We ran r2SCAN+SOC on neutral Vac_Y (6-fold site) in GaIr4Y4 (space group C2/m) (27 atoms per supercell) and found that its density of states within about 0.4 eV of the Fermi level is 0.595 states/eV per atom.